Calculated properties

formula  space group  system  functional  result
MgMoTeO6  P21212  Mo vacancy  r2SCAN+rVV10 with HSE06 band edges  transition level above valence band (+2/+1) 1.08 eV; transition level below conduction band (+2/+1) 3.11 eV; transition level above valence band (+1/0) 1.23 eV; transition level below conduction band (+1/0) 2.96 eV; transition level above valence band (0/-2) 1.70 eV; transition level below conduction band (0/-2) 2.49 eV
double perovskite Sr2ScTaO6  #14  Li at the Sr position, at the chemical potential limit most favorable to the defect  r2SCAN with HSE06 band edges  formation energy with Fermi level at valence band top (charge +1) 1.69 eV; formation energy with Fermi level at valence band top (charge 0) 2.22 eV; formation energy with Fermi level at valence band top (charge -1) 3.05 eV
CuBSe2  #33  Br at the Se position, 4a (0.06, 0.6, 0.66)  r2SCAN with HSE06 band edges  emission width at 300 K (hole capture at charge 0) 0.22 eV
AgIn0.25Al0.75Te2  #122  substitutionally disordered alloy  r2SCAN+rVV10  mixing energy 2.1 meV/atom; interaction parameter 0.045 eV per shared site; density 5.52 g/cm³; volume above Vegard's law 0.0 %